gas-phase protonolysis TS for SiBr3OH + H2O → SiBr2(OH)2 + HBr, on the singlet potential energy surface by ωB97X-D3(BJ) => incipient H–Br bond distance 2.00 Å, Mayer bond order of the developing hydrogen–bromine bond 0.27